First-principles data

1. (0001) face of beta-Si₃N₄ carrying 6.0 NH₂ sites and 6.0 NH sites per nm², band of the free N-H stretch of weakly hydrogen-bonded NH2 bonded to Hf and Si (one mode per cell) at the reacting site before the step N-HfCl3* + NH3 → N-HfCl2(NH2)* + HCl (earlier: HfCl4 binds at N-H and loses Cl as HCl), A_cell = 1.5 nm²: PBEsol (remark: not checked against measurements; rough, from few k-points) sum of the two in-plane components of the infrared intensity per cell 34 km/mol
2. hydroxylated monoclinic HfO2(-111), with 2.3 terminal OH and 2.3 bridging OH per nm², band of the bend of OH bonded to Hf (3 modes per cell), 1.3 nm² cell: rev-vdW-DF2 (remark: not checked against measurements) out-of-plane IR intensity per cell 74 km/mol
3. α-cristobalite SiO2(101) with 4.9 single silanols per nm², band of the bend of CH bonded to two C and Hf (mixed with the rock of CH3 bonded to N; the 2nd highest in wavenumber of 5 such; 2 modes per cell) at the reacting site before the step O-Hf(C5H5)(NMe2)2* → O-HfH(C5H5)(NMe2)* + MeN=CH2 (earlier: HfCp(NMe2)3 binds at O-H and loses NMe2 as HNMe2), 1.6 nm² cell: rev-vdW-DF2 (remark: not checked against measurements) out-of-plane IR intensity per cell 0.8 km/mol
4. Si(110), with one H on each top Si atom, band of the symmetric C-H stretch of CH3 bonded to Si (3 modes per cell) at the reacting site after the step Si-H* + SiMe3(NMe2) → Si-SiMe3* + HNMe2, 1.3 nm² cell: PBEsol (remark: not checked against measurements; the product may have lower forms; rough, from few k-points) sum of the two in-plane components of the infrared intensity per cell 10 km/mol
5. fluorinated α-Al2O3(0001), with 15.3 bridging F per nm², band of the antisymmetric Al-F stretch of F bonded to two Al (mixed with the skeletal bend at Al bonded to three F and three O; the higher in wavenumber of 2 such; one mode per cell), A_cell = 1.4 nm²: rev-vdW-DF2 (remark: not checked against measurements) out-of-plane IR intensity per cell 58 km/mol
6. H-terminated Ge(100)-(2×1) (one H per dimer atom), band of the Ge-H stretch of GeH bonded to three Ge (2 modes per cell) at the reacting site after the step Ge-H* + MoO2Cl2 → Ge-MoO2Cl* + HCl, A_cell = 1.3 nm²: PBEsol (remark: not checked against measurements; the product may have lower forms) out-of-plane IR intensity per cell 18 km/mol